HSE06 predicts that Ti on Al's site next to Y on Al's site in wurtzite AlN (space group P63mc) (charge -1, spin 1, about Cs symmetry, nucleus: Al with 4 N at 1.81 to 1.92 Å, 3.32 Å from the atom with the most spin, mean of 2 alike) (remark: the isotropic part lacks core polarization) has an isotropic hyperfine parameter a for ²⁷Al of 8.82 MHz and a ²⁷Al dipolar hyperfine coupling b (A∥ = a_iso + 2b) of 0.64 MHz.
DD-PBE0 on HSE06 geometries predicts that sodium at the aluminum position (Na_Al) in corundum (aluminium oxide) (charge +1, spin 3/2, about C3 symmetry, nucleus: Al with 6 O at 1.78 to 2.03 Å, 1.96 Å from the atom with the most spin, mean of 3 alike) (remark: the ground state is unsure; the isotropic part lacks core polarization) has an isotropic hyperfine parameter a for ²⁷Al of -5.63 MHz and a ²⁷Al dipolar hyperfine coupling b (A∥ = a_iso + 2b) of 0.34 MHz.